{"compound": "bare (100)-oriented silicon surface with asymmetric dimers in a primitive (2×2) pattern", "system": "surface Si atom (bonded to 3 Si, and to N of the adsorbate; 0.2 Å below the adsorbate-free surface's top heavy atom) beside intact adsorbed SiMe3(NHSiMe3), θ = 0.85 nm⁻²", "method": "r²SCAN ΔSCF on r²SCAN+rVV10 geometries", "remark": "its lab check passed, but had no case like this; at best metastable, as a reacted form is lower", "Si 2p3/2 binding energy (referenced to the vacuum level of the adsorbate-free surface, calibrated to one measured line) [eV]": 105.12, "Si 2p3/2 chemical shift referenced to the substrate's own Si 2p3/2 line [eV]": 0.87, "initial-state contribution to the Si 2p3/2 core-level shift relative to the substrate peak [eV]": 0.82, "final-state term of ΔEB(Si 2p3/2) relative to the substrate peak [eV]": 0.05}
{"compound": "dried amorphous SiO2, with strained, exposed Si and 1.4 free OH per nm²", "method": "PBEsol ΔSCF on r²SCAN+rVV10 geometries", "remark": "its lab check passed, but had no case like this; one small patch, and a learned potential made the glass; the surface is metastable, as it has a lower form", "Si 2p3/2 binding energy (interior line, about 5 Å deep, referenced to the vacuum level, calibrated to one measured line) [eV]": 108.57, "O 1s binding energy (interior line, about 5 Å deep, referenced to the vacuum level, calibrated to one measured line) [eV]": 538.18}
{"compound": "bare (0001) β-Si3N4", "system": "surface Si atom (bonded to 3 N, and to Cl of the adsorbate; 0.3 Å below the adsorbate-free surface's top heavy atom) beside intact adsorbed SiMe3Cl, θ = 0.67 nm⁻²", "method": "PBEsol ΔSCF on r²SCAN+rVV10 geometries", "remark": "its lab check passed, but had no case like this; the surface is metastable, as it has a lower form; at best metastable, as a reacted form is lower", "Si 2p3/2 binding energy (referenced to the vacuum level of the adsorbate-free surface, calibrated to one measured line) [eV]": 107.13, "Si 2p3/2 chemical shift referenced to the substrate's own Si 2p3/2 line [eV]": 0.40}
{"compound": "bare NiSi(010), in the setting Pnma, whose b is the shortest axis", "system": "surface Si atom (bonded to 4 Ni and Si, and to Si of the adsorbate; 0.1 Å above the adsorbate-free surface's top heavy atom) beside reacted SiMe2Cl2 (split into C2H6ClSi (on Ni and Si) and Cl (on Si)), coverage 0.89 per nm²", "method": "PBEsol ΔSCF on r²SCAN+rVV10 geometries", "remark": "its lab check passed, but had no case like this; the thin slab distorts; the surface is metastable, as it has a lower form; other products may be lower", "Si 2p3/2 binding energy (referenced to the Fermi level, calibrated to one measured line) [eV]": 99.33, "Si 2p3/2 chemical shift referenced to the substrate's own Si 2p3/2 line [eV]": -0.44}